CaPdNiP2, slab cut parallel to the (100) plane, roughly 8 Å in thickness, outermost Ca sites occupied by Sr; HSE06 hybrid DFT; workfunction 3.50 eV
NbIr4Al5 (#123), (110) slab, 8.4-Å-thick slab; r²SCAN+SOC; workfunction 4.83 eV